According to GW (G0W0 from PBE), GaAlB2N4 [Cm] has a calculated bandgap of 5.49 eV.